Relaxed structures from a DFT study of an adlayer of chd on Rh(100)

They can include metastable forms and reference structures, such as a clean host or a free molecule. Learned potentials proposed many of the starting structures, and made any amorphous part.

A slab (C6H8Rh125), relaxed in rev-vdW-DF2 with the first 75 atoms held:
139
Lattice="13.4753 0 0 0 13.4753 0 0 0 25" pbc="T T F"
Rh 0 0 6
Rh 2.695 0 6
Rh 5.39 0 6
Rh 8.085 0 6
Rh 10.78 0 6
Rh 0 2.695 6
Rh 2.695 2.695 6
Rh 5.39 2.695 6
Rh 8.085 2.695 6
Rh 10.78 2.695 6
Rh 0 5.39 6
Rh 2.695 5.39 6
Rh 5.39 5.39 6
Rh 8.085 5.39 6
Rh 10.78 5.39 6
Rh 0 8.085 6
Rh 2.695 8.085 6
Rh 5.39 8.085 6
Rh 8.085 8.085 6
Rh 10.78 8.085 6
Rh 0 10.78 6
Rh 2.695 10.78 6
Rh 5.39 10.78 6
Rh 8.085 10.78 6
Rh 10.78 10.78 6
Rh 1.348 1.348 7.906
Rh 4.043 1.348 7.906
Rh 6.738 1.348 7.906
Rh 9.433 1.348 7.906
Rh 12.128 1.348 7.906
Rh 1.348 4.043 7.906
Rh 4.043 4.043 7.906
Rh 6.738 4.043 7.906
Rh 9.433 4.043 7.906
Rh 12.128 4.043 7.906
Rh 1.348 6.738 7.906
Rh 4.043 6.738 7.906
Rh 6.738 6.738 7.906
Rh 9.433 6.738 7.906
Rh 12.128 6.738 7.906
Rh 1.348 9.433 7.906
Rh 4.043 9.433 7.906
Rh 6.738 9.433 7.906
Rh 9.433 9.433 7.906
Rh 12.128 9.433 7.906
Rh 1.348 12.128 7.906
Rh 4.043 12.128 7.906
Rh 6.738 12.128 7.906
Rh 9.433 12.128 7.906
Rh 12.128 12.128 7.906
Rh 0 0 9.811
Rh 2.695 0 9.811
Rh 5.39 0 9.811
Rh 8.085 0 9.811
Rh 10.78 0 9.811
Rh 0 2.695 9.811
Rh 2.695 2.695 9.811
Rh 5.39 2.695 9.811
Rh 8.085 2.695 9.811
Rh 10.78 2.695 9.811
Rh 0 5.39 9.811
Rh 2.695 5.39 9.811
Rh 5.39 5.39 9.811
Rh 8.085 5.39 9.811
Rh 10.78 5.39 9.811
Rh 0 8.085 9.811
Rh 2.695 8.085 9.811
Rh 5.39 8.085 9.811
Rh 8.085 8.085 9.811
Rh 10.78 8.085 9.811
Rh 0 10.78 9.811
Rh 2.695 10.78 9.811
Rh 5.39 10.78 9.811
Rh 8.085 10.78 9.811
Rh 10.78 10.78 9.811
Rh 1.349 1.346 11.727
Rh 4.046 1.346 11.729
Rh 9.428 1.34 11.732
Rh 12.129 1.349 11.742
Rh 6.739 1.351 11.744
Rh 1.345 4.043 11.728
Rh 4.044 4.043 11.727
Rh 6.734 4.042 11.741
Rh 9.433 4.043 11.721
Rh 1.35 6.74 11.727
Rh 4.047 6.739 11.729
Rh 6.738 6.734 11.743
Rh 9.428 6.745 11.733
Rh 12.129 6.736 11.741
Rh 1.35 9.434 11.731
Rh 4.042 9.433 11.732
Rh 6.735 9.431 11.727
Rh 9.432 9.434 11.727
Rh 12.131 9.433 11.728
Rh 1.35 12.126 11.731
Rh 4.042 12.127 11.732
Rh 6.734 12.129 11.727
Rh 9.431 12.124 11.726
Rh 12.131 12.127 11.728
Rh 12.128 4.042 11.76
Rh 10.783 8.103 13.549
Rh 10.782 13.453 13.549
Rh 0.004 0 13.557
Rh 2.696 0.002 13.558
Rh 5.39 0.001 13.558
Rh 0.024 2.692 13.564
Rh 2.699 2.695 13.558
Rh 5.373 2.695 13.559
Rh 8.109 2.712 13.606
Rh 10.759 2.664 13.592
Rh 0.021 5.395 13.56
Rh 2.696 5.39 13.558
Rh 5.375 5.39 13.559
Rh 8.114 5.372 13.604
Rh 10.77 5.417 13.602
Rh 0.005 8.085 13.556
Rh 2.697 8.084 13.558
Rh 5.39 8.084 13.558
Rh 8.081 8.1 13.554
Rh 2.696 10.78 13.558
Rh 5.392 10.78 13.558
Rh 8.084 10.78 13.557
Rh 10.78 10.779 13.558
Rh 13.474 10.78 13.557
Rh 8.081 13.458 13.554
C 10.178 2.628 15.642
C 8.88 3.312 15.576
C 8.872 4.777 15.562
C 10.177 5.455 15.644
H 10.079 1.559 15.876
H 12.299 3.002 15.9
H 10.077 6.529 15.865
H 8.018 2.818 16.055
H 8.011 5.263 16.053
C 11.339 3.279 16.385
H 12.214 5.281 16.358
C 11.234 4.803 16.523
H 11.391 2.813 17.387
H 10.953 5.05 17.567

A slab (C6H8Rh125), relaxed in rev-vdW-DF2 with the first 75 atoms held:
139
Lattice="13.4753 0 0 0 13.4753 0 0 0 25" pbc="T T F"
Rh 0 0 6
Rh 2.695 0 6
Rh 5.39 0 6
Rh 8.085 0 6
Rh 10.78 0 6
Rh 0 2.695 6
Rh 2.695 2.695 6
Rh 5.39 2.695 6
Rh 8.085 2.695 6
Rh 10.78 2.695 6
Rh 0 5.39 6
Rh 2.695 5.39 6
Rh 5.39 5.39 6
Rh 8.085 5.39 6
Rh 10.78 5.39 6
Rh 0 8.085 6
Rh 2.695 8.085 6
Rh 5.39 8.085 6
Rh 8.085 8.085 6
Rh 10.78 8.085 6
Rh 0 10.78 6
Rh 2.695 10.78 6
Rh 5.39 10.78 6
Rh 8.085 10.78 6
Rh 10.78 10.78 6
Rh 1.348 1.348 7.906
Rh 4.043 1.348 7.906
Rh 6.738 1.348 7.906
Rh 9.433 1.348 7.906
Rh 12.128 1.348 7.906
Rh 1.348 4.043 7.906
Rh 4.043 4.043 7.906
Rh 6.738 4.043 7.906
Rh 9.433 4.043 7.906
Rh 12.128 4.043 7.906
Rh 1.348 6.738 7.906
Rh 4.043 6.738 7.906
Rh 6.738 6.738 7.906
Rh 9.433 6.738 7.906
Rh 12.128 6.738 7.906
Rh 1.348 9.433 7.906
Rh 4.043 9.433 7.906
Rh 6.738 9.433 7.906
Rh 9.433 9.433 7.906
Rh 12.128 9.433 7.906
Rh 1.348 12.128 7.906
Rh 4.043 12.128 7.906
Rh 6.738 12.128 7.906
Rh 9.433 12.128 7.906
Rh 12.128 12.128 7.906
Rh 0 0 9.811
Rh 2.695 0 9.811
Rh 5.39 0 9.811
Rh 8.085 0 9.811
Rh 10.78 0 9.811
Rh 0 2.695 9.811
Rh 2.695 2.695 9.811
Rh 5.39 2.695 9.811
Rh 8.085 2.695 9.811
Rh 10.78 2.695 9.811
Rh 0 5.39 9.811
Rh 2.695 5.39 9.811
Rh 5.39 5.39 9.811
Rh 8.085 5.39 9.811
Rh 10.78 5.39 9.811
Rh 0 8.085 9.811
Rh 2.695 8.085 9.811
Rh 5.39 8.085 9.811
Rh 8.085 8.085 9.811
Rh 10.78 8.085 9.811
Rh 0 10.78 9.811
Rh 2.695 10.78 9.811
Rh 5.39 10.78 9.811
Rh 8.085 10.78 9.811
Rh 10.78 10.78 9.811
Rh 1.348 1.347 11.731
Rh 4.04 1.346 11.726
Rh 6.738 1.343 11.725
Rh 9.436 1.35 11.725
Rh 12.13 1.348 11.729
Rh 1.348 4.04 11.727
Rh 4.049 4.048 11.731
Rh 6.738 4.038 11.731
Rh 12.124 4.046 11.732
Rh 9.42 4.058 11.746
Rh 1.35 6.738 11.725
Rh 4.05 6.738 11.733
Rh 6.732 6.737 11.744
Rh 12.127 6.738 11.732
Rh 1.353 9.436 11.727
Rh 4.054 9.424 11.736
Rh 6.741 9.434 11.736
Rh 9.424 9.421 11.741
Rh 12.132 9.435 11.723
Rh 1.348 12.128 11.731
Rh 4.041 12.128 11.727
Rh 6.739 12.129 11.727
Rh 9.436 12.127 11.725
Rh 12.131 12.13 11.728
Rh 9.42 6.739 11.756
Rh 8.085 2.677 13.545
Rh 10.807 8.104 13.545
Rh 8.089 10.795 13.545
Rh 0.001 0.001 13.557
Rh 2.697 -0.001 13.557
Rh 5.392 0 13.555
Rh 8.087 0 13.557
Rh 10.777 -0.001 13.554
Rh -0.001 2.698 13.557
Rh 2.696 2.695 13.557
Rh 5.388 2.676 13.55
Rh 10.781 2.691 13.553
Rh 0.013 5.392 13.557
Rh 2.688 5.39 13.553
Rh 5.351 5.356 13.573
Rh 10.8 5.385 13.567
Rh 0.009 8.085 13.556
Rh 2.687 8.084 13.554
Rh 5.353 8.112 13.588
Rh 0.002 10.779 13.556
Rh 2.696 10.78 13.557
Rh 5.388 10.797 13.551
Rh 10.785 10.785 13.551
Rh 8.104 5.347 13.676
Rh 8.136 8.12 13.686
C 6.918 7.489 15.428
C 6.947 6.025 15.477
H 10.24 5.918 15.609
H 5.924 7.978 15.597
H 5.986 5.505 15.679
C 8.158 5.328 15.8
C 8.092 8.231 15.8
H 8.047 4.289 16.127
H 7.933 9.281 16.072
C 9.378 6.051 16.325
H 10.136 8.09 16.461
C 9.182 7.551 16.594
H 9.726 5.547 17.242
H 8.909 7.682 17.66

A slab (C6H8Rh125), relaxed in rev-vdW-DF2 with the first 75 atoms held:
139
Lattice="13.4753 0 0 0 13.4753 0 0 0 25" pbc="T T F"
Rh 0 0 6
Rh 2.695 0 6
Rh 5.39 0 6
Rh 8.085 0 6
Rh 10.78 0 6
Rh 0 2.695 6
Rh 2.695 2.695 6
Rh 5.39 2.695 6
Rh 8.085 2.695 6
Rh 10.78 2.695 6
Rh 0 5.39 6
Rh 2.695 5.39 6
Rh 5.39 5.39 6
Rh 8.085 5.39 6
Rh 10.78 5.39 6
Rh 0 8.085 6
Rh 2.695 8.085 6
Rh 5.39 8.085 6
Rh 8.085 8.085 6
Rh 10.78 8.085 6
Rh 0 10.78 6
Rh 2.695 10.78 6
Rh 5.39 10.78 6
Rh 8.085 10.78 6
Rh 10.78 10.78 6
Rh 1.348 1.348 7.906
Rh 4.043 1.348 7.906
Rh 6.738 1.348 7.906
Rh 9.433 1.348 7.906
Rh 12.128 1.348 7.906
Rh 1.348 4.043 7.906
Rh 4.043 4.043 7.906
Rh 6.738 4.043 7.906
Rh 9.433 4.043 7.906
Rh 12.128 4.043 7.906
Rh 1.348 6.738 7.906
Rh 4.043 6.738 7.906
Rh 6.738 6.738 7.906
Rh 9.433 6.738 7.906
Rh 12.128 6.738 7.906
Rh 1.348 9.433 7.906
Rh 4.043 9.433 7.906
Rh 6.738 9.433 7.906
Rh 9.433 9.433 7.906
Rh 12.128 9.433 7.906
Rh 1.348 12.128 7.906
Rh 4.043 12.128 7.906
Rh 6.738 12.128 7.906
Rh 9.433 12.128 7.906
Rh 12.128 12.128 7.906
Rh 0 0 9.811
Rh 2.695 0 9.811
Rh 5.39 0 9.811
Rh 8.085 0 9.811
Rh 10.78 0 9.811
Rh 0 2.695 9.811
Rh 2.695 2.695 9.811
Rh 5.39 2.695 9.811
Rh 8.085 2.695 9.811
Rh 10.78 2.695 9.811
Rh 0 5.39 9.811
Rh 2.695 5.39 9.811
Rh 5.39 5.39 9.811
Rh 8.085 5.39 9.811
Rh 10.78 5.39 9.811
Rh 0 8.085 9.811
Rh 2.695 8.085 9.811
Rh 5.39 8.085 9.811
Rh 8.085 8.085 9.811
Rh 10.78 8.085 9.811
Rh 0 10.78 9.811
Rh 2.695 10.78 9.811
Rh 5.39 10.78 9.811
Rh 8.085 10.78 9.811
Rh 10.78 10.78 9.811
Rh 1.347 1.349 11.731
Rh 4.04 1.347 11.727
Rh 9.436 1.348 11.726
Rh 12.13 1.348 11.73
Rh 6.739 1.35 11.723
Rh 1.348 4.042 11.731
Rh 4.041 4.045 11.729
Rh 6.736 4.045 11.725
Rh 9.438 4.041 11.724
Rh 12.13 4.041 11.731
Rh 1.35 6.736 11.727
Rh 4.046 6.744 11.742
Rh 6.728 6.739 11.738
Rh 9.432 6.739 11.727
Rh 12.13 6.735 11.727
Rh 1.348 9.431 11.723
Rh 4.047 9.432 11.748
Rh 6.737 9.435 11.739
Rh 9.427 9.434 11.744
Rh 12.125 9.434 11.727
Rh 1.349 12.13 11.727
Rh 4.05 12.118 11.743
Rh 6.736 12.127 11.745
Rh 9.432 12.125 11.74
Rh 12.126 12.128 11.73
Rh 5.388 0.029 13.545
Rh 8.093 0.019 13.548
Rh 8.088 5.368 13.543
Rh 10.798 8.082 13.549
Rh 2.667 10.782 13.548
Rh 2.694 0 13.558
Rh 10.783 0 13.556
Rh 0 2.695 13.558
Rh 2.698 2.695 13.556
Rh 5.391 2.701 13.557
Rh 8.085 2.695 13.554
Rh 10.78 2.695 13.557
Rh 0.002 5.392 13.558
Rh 2.697 5.39 13.558
Rh 5.392 5.381 13.556
Rh 10.781 5.391 13.556
Rh 0.003 8.086 13.555
Rh 2.68 8.08 13.553
Rh 8.106 8.068 13.566
Rh 5.382 10.8 13.645
Rh 8.076 10.784 13.635
Rh 10.787 10.78 13.561
Rh 13.471 10.779 13.557
Rh 0.001 13.473 13.556
Rh 5.412 8.088 13.651
H 7.869 7.623 15.382
C 5.805 8.446 15.727
C 5.291 9.803 15.715
C 7.608 10.753 15.711
C 6.155 10.943 15.678
H 4.243 9.946 15.99
H 8.152 11.654 16.033
H 5.75 11.913 15.99
H 5.11 7.706 16.146
C 7.254 8.247 16.134
H 9.108 9.344 16.422
C 8.025 9.52 16.502
H 7.289 7.527 16.972
H 7.819 9.75 17.567

A slab (C6H8Rh125), relaxed in rev-vdW-DF2 with the first 75 atoms held:
139
Lattice="13.4753 0 0 0 13.4753 0 0 0 25" pbc="T T F"
Rh 0 0 6
Rh 2.695 0 6
Rh 5.39 0 6
Rh 8.085 0 6
Rh 10.78 0 6
Rh 0 2.695 6
Rh 2.695 2.695 6
Rh 5.39 2.695 6
Rh 8.085 2.695 6
Rh 10.78 2.695 6
Rh 0 5.39 6
Rh 2.695 5.39 6
Rh 5.39 5.39 6
Rh 8.085 5.39 6
Rh 10.78 5.39 6
Rh 0 8.085 6
Rh 2.695 8.085 6
Rh 5.39 8.085 6
Rh 8.085 8.085 6
Rh 10.78 8.085 6
Rh 0 10.78 6
Rh 2.695 10.78 6
Rh 5.39 10.78 6
Rh 8.085 10.78 6
Rh 10.78 10.78 6
Rh 1.348 1.348 7.906
Rh 4.043 1.348 7.906
Rh 6.738 1.348 7.906
Rh 9.433 1.348 7.906
Rh 12.128 1.348 7.906
Rh 1.348 4.043 7.906
Rh 4.043 4.043 7.906
Rh 6.738 4.043 7.906
Rh 9.433 4.043 7.906
Rh 12.128 4.043 7.906
Rh 1.348 6.738 7.906
Rh 4.043 6.738 7.906
Rh 6.738 6.738 7.906
Rh 9.433 6.738 7.906
Rh 12.128 6.738 7.906
Rh 1.348 9.433 7.906
Rh 4.043 9.433 7.906
Rh 6.738 9.433 7.906
Rh 9.433 9.433 7.906
Rh 12.128 9.433 7.906
Rh 1.348 12.128 7.906
Rh 4.043 12.128 7.906
Rh 6.738 12.128 7.906
Rh 9.433 12.128 7.906
Rh 12.128 12.128 7.906
Rh 0 0 9.811
Rh 2.695 0 9.811
Rh 5.39 0 9.811
Rh 8.085 0 9.811
Rh 10.78 0 9.811
Rh 0 2.695 9.811
Rh 2.695 2.695 9.811
Rh 5.39 2.695 9.811
Rh 8.085 2.695 9.811
Rh 10.78 2.695 9.811
Rh 0 5.39 9.811
Rh 2.695 5.39 9.811
Rh 5.39 5.39 9.811
Rh 8.085 5.39 9.811
Rh 10.78 5.39 9.811
Rh 0 8.085 9.811
Rh 2.695 8.085 9.811
Rh 5.39 8.085 9.811
Rh 8.085 8.085 9.811
Rh 10.78 8.085 9.811
Rh 0 10.78 9.811
Rh 2.695 10.78 9.811
Rh 5.39 10.78 9.811
Rh 8.085 10.78 9.811
Rh 10.78 10.78 9.811
Rh 1.348 1.35 11.725
Rh 6.738 1.348 11.731
Rh 9.432 1.348 11.731
Rh 12.125 1.348 11.727
Rh 4.046 1.352 11.727
Rh 1.348 4.05 11.733
Rh 6.737 4.041 11.726
Rh 9.431 4.04 11.726
Rh 12.133 4.049 11.731
Rh 4.034 4.054 11.736
Rh 1.347 6.732 11.744
Rh 4.044 6.741 11.736
Rh 6.739 6.739 11.727
Rh 9.428 6.738 11.725
Rh 12.123 6.738 11.731
Rh 4.03 9.424 11.741
Rh 6.737 9.436 11.725
Rh 9.435 9.436 11.725
Rh 12.143 9.42 11.746
Rh 1.348 12.127 11.732
Rh 4.044 12.132 11.723
Rh 6.74 12.131 11.728
Rh 9.433 12.13 11.729
Rh 12.132 12.124 11.732
Rh 1.349 9.42 11.756
Rh 5.405 8.089 13.545
Rh 10.762 8.085 13.545
Rh 2.713 10.807 13.545
Rh 0.002 0.013 13.557
Rh 2.695 0.009 13.556
Rh 5.389 0.002 13.556
Rh 8.086 0.001 13.557
Rh 10.783 -0.001 13.557
Rh 0 2.688 13.553
Rh 2.694 2.687 13.554
Rh 5.39 2.696 13.557
Rh 8.085 2.697 13.557
Rh 10.781 2.695 13.557
Rh 2.722 5.352 13.589
Rh 5.407 5.388 13.551
Rh 8.085 5.392 13.555
Rh 10.761 5.388 13.55
Rh 13.441 5.351 13.574
Rh 8.085 8.087 13.557
Rh 5.395 10.785 13.552
Rh 8.085 10.777 13.554
Rh 10.776 10.781 13.553
Rh 13.471 10.8 13.567
Rh 2.73 8.137 13.686
Rh 13.432 8.104 13.675
C 2.099 6.914 15.425
C 0.635 6.942 15.473
H 2.589 5.919 15.595
H 0.528 10.233 15.611
H 0.116 5.98 15.675
C 2.84 8.087 15.8
C 13.412 8.151 15.798
H 3.89 7.929 16.073
H 12.373 8.038 16.125
C 0.659 9.371 16.326
H 2.697 10.128 16.471
C 2.158 9.174 16.598
H 0.153 9.717 17.243
H 2.286 8.895 17.663

A slab (C12H16Rh125), relaxed in rev-vdW-DF2 with the first 75 atoms held:
153
Lattice="13.4753 0 0 0 13.4753 0 0 0 25" pbc="T T F"
Rh 0 0 6
Rh 2.695 0 6
Rh 5.39 0 6
Rh 8.085 0 6
Rh 10.78 0 6
Rh 0 2.695 6
Rh 2.695 2.695 6
Rh 5.39 2.695 6
Rh 8.085 2.695 6
Rh 10.78 2.695 6
Rh 0 5.39 6
Rh 2.695 5.39 6
Rh 5.39 5.39 6
Rh 8.085 5.39 6
Rh 10.78 5.39 6
Rh 0 8.085 6
Rh 2.695 8.085 6
Rh 5.39 8.085 6
Rh 8.085 8.085 6
Rh 10.78 8.085 6
Rh 0 10.78 6
Rh 2.695 10.78 6
Rh 5.39 10.78 6
Rh 8.085 10.78 6
Rh 10.78 10.78 6
Rh 1.348 1.348 7.906
Rh 4.043 1.348 7.906
Rh 6.738 1.348 7.906
Rh 9.433 1.348 7.906
Rh 12.128 1.348 7.906
Rh 1.348 4.043 7.906
Rh 4.043 4.043 7.906
Rh 6.738 4.043 7.906
Rh 9.433 4.043 7.906
Rh 12.128 4.043 7.906
Rh 1.348 6.738 7.906
Rh 4.043 6.738 7.906
Rh 6.738 6.738 7.906
Rh 9.433 6.738 7.906
Rh 12.128 6.738 7.906
Rh 1.348 9.433 7.906
Rh 4.043 9.433 7.906
Rh 6.738 9.433 7.906
Rh 9.433 9.433 7.906
Rh 12.128 9.433 7.906
Rh 1.348 12.128 7.906
Rh 4.043 12.128 7.906
Rh 6.738 12.128 7.906
Rh 9.433 12.128 7.906
Rh 12.128 12.128 7.906
Rh 0 0 9.811
Rh 2.695 0 9.811
Rh 5.39 0 9.811
Rh 8.085 0 9.811
Rh 10.78 0 9.811
Rh 0 2.695 9.811
Rh 2.695 2.695 9.811
Rh 5.39 2.695 9.811
Rh 8.085 2.695 9.811
Rh 10.78 2.695 9.811
Rh 0 5.39 9.811
Rh 2.695 5.39 9.811
Rh 5.39 5.39 9.811
Rh 8.085 5.39 9.811
Rh 10.78 5.39 9.811
Rh 0 8.085 9.811
Rh 2.695 8.085 9.811
Rh 5.39 8.085 9.811
Rh 8.085 8.085 9.811
Rh 10.78 8.085 9.811
Rh 0 10.78 9.811
Rh 2.695 10.78 9.811
Rh 5.39 10.78 9.811
Rh 8.085 10.78 9.811
Rh 10.78 10.78 9.811
Rh 1.348 1.348 11.736
Rh 4.045 1.347 11.727
Rh 6.736 1.346 11.727
Rh 9.431 1.35 11.736
Rh 1.356 4.05 11.731
Rh 4.045 4.043 11.726
Rh 6.734 4.044 11.725
Rh 12.129 4.04 11.716
Rh 9.424 4.05 11.731
Rh 4.04 6.737 11.722
Rh 6.74 6.738 11.722
Rh 12.128 6.738 11.749
Rh 1.356 9.425 11.731
Rh 4.047 9.431 11.725
Rh 6.736 9.432 11.726
Rh 9.424 9.425 11.731
Rh 12.127 9.435 11.716
Rh 1.349 12.126 11.736
Rh 4.045 12.129 11.727
Rh 6.736 12.128 11.726
Rh 9.432 12.127 11.736
Rh 12.128 1.344 11.755
Rh 1.338 6.739 11.758
Rh 9.442 6.736 11.758
Rh 12.128 12.131 11.755
Rh 2.712 2.693 13.549
Rh 8.064 2.695 13.548
Rh 2.716 10.781 13.548
Rh 8.068 10.782 13.549
Rh 0.008 0.004 13.567
Rh 5.39 0 13.556
Rh 8.085 0.002 13.554
Rh 0.028 2.704 13.603
Rh 5.389 2.696 13.558
Rh 10.751 2.713 13.589
Rh 10.798 5.346 13.607
Rh 13.455 5.342 13.601
Rh 2.711 5.394 13.554
Rh 5.39 5.393 13.556
Rh 8.067 5.393 13.555
Rh 2.713 8.082 13.555
Rh 5.391 8.083 13.556
Rh 8.069 8.081 13.554
Rh 10.801 8.133 13.601
Rh 13.458 8.13 13.607
Rh 0.029 10.763 13.589
Rh 5.391 10.78 13.558
Rh 10.752 10.771 13.604
Rh 2.695 13.474 13.554
Rh 10.772 13.472 13.567
C 0.078 3.303 15.643
C 10.728 3.275 15.644
C 11.398 4.581 15.58
C 12.865 4.606 15.561
C 11.392 8.866 15.56
C 12.859 8.898 15.581
C 0.049 10.206 15.646
C 10.698 10.166 15.643
H 13.072 12.317 15.845
H 11.157 1.162 15.863
H 1.151 3.413 15.86
H 9.659 3.365 15.885
H 1.118 10.12 15.89
H 9.625 10.052 15.859
H 10.895 5.43 16.072
H 13.343 5.462 16.069
H 10.919 8.007 16.068
H 13.366 8.051 16.071
H 13.417 1.292 16.433
C 11.393 2.116 16.381
C 12.851 11.366 16.375
H 10.821 12.171 16.45
C 12.91 2.264 16.55
C 11.338 11.203 16.555
H 10.909 2.026 17.372
H 13.341 11.474 17.362
H 13.123 2.593 17.588
H 11.136 10.862 17.591

A slab (C12H16Rh125), relaxed in rev-vdW-DF2 with the first 75 atoms held:
153
Lattice="13.4753 0 0 0 13.4753 0 0 0 25" pbc="T T F"
Rh 0 0 6
Rh 2.695 0 6
Rh 5.39 0 6
Rh 8.085 0 6
Rh 10.78 0 6
Rh 0 2.695 6
Rh 2.695 2.695 6
Rh 5.39 2.695 6
Rh 8.085 2.695 6
Rh 10.78 2.695 6
Rh 0 5.39 6
Rh 2.695 5.39 6
Rh 5.39 5.39 6
Rh 8.085 5.39 6
Rh 10.78 5.39 6
Rh 0 8.085 6
Rh 2.695 8.085 6
Rh 5.39 8.085 6
Rh 8.085 8.085 6
Rh 10.78 8.085 6
Rh 0 10.78 6
Rh 2.695 10.78 6
Rh 5.39 10.78 6
Rh 8.085 10.78 6
Rh 10.78 10.78 6
Rh 1.348 1.348 7.906
Rh 4.043 1.348 7.906
Rh 6.738 1.348 7.906
Rh 9.433 1.348 7.906
Rh 12.128 1.348 7.906
Rh 1.348 4.043 7.906
Rh 4.043 4.043 7.906
Rh 6.738 4.043 7.906
Rh 9.433 4.043 7.906
Rh 12.128 4.043 7.906
Rh 1.348 6.738 7.906
Rh 4.043 6.738 7.906
Rh 6.738 6.738 7.906
Rh 9.433 6.738 7.906
Rh 12.128 6.738 7.906
Rh 1.348 9.433 7.906
Rh 4.043 9.433 7.906
Rh 6.738 9.433 7.906
Rh 9.433 9.433 7.906
Rh 12.128 9.433 7.906
Rh 1.348 12.128 7.906
Rh 4.043 12.128 7.906
Rh 6.738 12.128 7.906
Rh 9.433 12.128 7.906
Rh 12.128 12.128 7.906
Rh 0 0 9.811
Rh 2.695 0 9.811
Rh 5.39 0 9.811
Rh 8.085 0 9.811
Rh 10.78 0 9.811
Rh 0 2.695 9.811
Rh 2.695 2.695 9.811
Rh 5.39 2.695 9.811
Rh 8.085 2.695 9.811
Rh 10.78 2.695 9.811
Rh 0 5.39 9.811
Rh 2.695 5.39 9.811
Rh 5.39 5.39 9.811
Rh 8.085 5.39 9.811
Rh 10.78 5.39 9.811
Rh 0 8.085 9.811
Rh 2.695 8.085 9.811
Rh 5.39 8.085 9.811
Rh 8.085 8.085 9.811
Rh 10.78 8.085 9.811
Rh 0 10.78 9.811
Rh 2.695 10.78 9.811
Rh 5.39 10.78 9.811
Rh 8.085 10.78 9.811
Rh 10.78 10.78 9.811
Rh 9.442 1.343 11.733
Rh 12.126 1.34 11.738
Rh 1.351 1.353 11.738
Rh 4.039 1.355 11.743
Rh 6.728 1.355 11.74
Rh 1.349 4.034 11.737
Rh 4.043 4.043 11.738
Rh 6.73 4.043 11.737
Rh 9.437 4.042 11.716
Rh 12.131 4.039 11.722
Rh 1.349 6.736 11.727
Rh 4.041 6.732 11.742
Rh 6.732 6.737 11.734
Rh 9.432 6.738 11.717
Rh 12.129 6.744 11.72
Rh 1.343 9.433 11.722
Rh 4.046 9.431 11.726
Rh 6.738 9.434 11.738
Rh 9.434 9.436 11.744
Rh 12.118 9.445 11.743
Rh 1.345 12.131 11.719
Rh 4.043 12.127 11.719
Rh 6.745 12.127 11.739
Rh 9.434 12.125 11.738
Rh 12.123 12.128 11.746
Rh 8.112 2.715 13.53
Rh 8.104 5.397 13.544
Rh 13.451 5.393 13.542
Rh 2.691 8.104 13.548
Rh 8.078 8.068 13.546
Rh 10.782 8.055 13.544
Rh 0.029 10.781 13.547
Rh 5.373 13.449 13.54
Rh 0.014 0.007 13.552
Rh 8.063 0.017 13.563
Rh 2.697 2.717 13.649
Rh 5.41 2.686 13.647
Rh 10.784 2.704 13.555
Rh 13.465 2.696 13.556
Rh 2.678 5.412 13.563
Rh 5.393 5.383 13.635
Rh 10.779 5.384 13.553
Rh 0.002 8.086 13.556
Rh 5.387 8.091 13.559
Rh 2.701 10.785 13.555
Rh 5.382 10.777 13.56
Rh 8.092 10.778 13.634
Rh 10.788 10.761 13.647
Rh 2.687 13.461 13.551
Rh 10.76 13.471 13.648
H 8.331 0.448 15.386
H 2.241 5.161 15.384
C 4.429 2.593 15.715
C 3.068 3.101 15.724
C 5.564 3.463 15.677
C 5.367 4.915 15.71
C 10.006 10.593 15.677
C 8.555 10.8 15.71
C 10.883 11.722 15.716
C 10.385 13.086 15.723
H 4.575 1.544 15.989
H 6.539 3.065 15.984
H 6.266 5.464 16.031
H 10.399 9.615 15.98
H 8 9.904 16.031
H 11.93 11.567 15.993
H 11.088 0.342 16.144
H 2.332 2.402 16.144
C 2.863 4.548 16.137
C 8.939 13.3 16.142
H 3.952 6.405 16.431
H 7.076 12.221 16.436
C 4.133 5.322 16.506
C 8.158 12.034 16.51
H 8.917 0.542 16.983
H 2.143 4.579 16.975
H 4.366 5.112 17.571
H 8.368 11.798 17.574
